[r2SCAN+rVV10] PuSbTe [P4/nmm, tetragonal]: magnetic moment = 0.00 μB per atom
[r2SCANh] Zn2GaPN4 [I-4]: computed band gap = 3.72 eV
[DFT-r2SCAN] V2Ni3Si [R-3m, rhombohedral]: density = 7.21 g/cm³, energy above competing phases = -6 meV/atom, cohesive energy = 5.09 eV/atom, states at Fermi level = 0.95 per eV per atom
[DFT-r2SCAN] Sr2FeCrAsO3 [P4/nmm, tetragonal]: formation energy = -2.15 eV per atom
[DFT-r2SCAN] Gd2Au [Pnma, orthorhombic]: volume = 27.1 Å³ per atom
[r2SCAN+U+V (U and V by linear response)] PdCrF6 [P-1, triclinic], element: Cr: largest moment of an atom by r2SCAN+U+V = 2.38 μB
[r2SCAN+U] FrMnF3 [P63/mmc, hexagonal]: density = 5.55 g/cm³, energy above competing phases = 37 meV/atom
[r2SCAN+rVV10] Tl2CdZrSe4 [I-42m, tetragonal]: density = 6.92 g/cm³, energy above competing phases = 77 meV/atom, cohesive energy = 3.75 eV/atom
[DFT-r2SCAN] Zn2TiO4 [P4322]: electronic permittivity by r2SCAN = 4.86
[DFT-r2SCAN] TmBO3 [Ama2, orthorhombic]: formation energy = -3.33 eV per atom
[r2SCAN+rVV10] FrSrSb [Pnma, orthorhombic]: volume = 44.2 Å³ per atom
[DFT-r2SCAN] CsLiPt [P4/nmm, tetragonal]: formation energy = -0.23 eV per atom